We ran MS0 on Ir2Te (iridium telluride) (P63/mmc, hexagonal) and found that its calculated energy gap is 0.0 eV. When Ti3Fe2Ag (P4/mmm) is calculated with DFT-r2SCAN, the calculated energy gap is 0.0 eV.